1. (101)-oriented Mo3Ta2 surface in P4/mmm, 12.5 Å slab: HSE12s calculated Eg 0.00 eV
2. (110)-oriented InY2Zn surface in P4/mmm, 7.6 Å slab: r²SCAN+SOC N(E) within ~0.2 eV of EF 0.786 states/eV per atom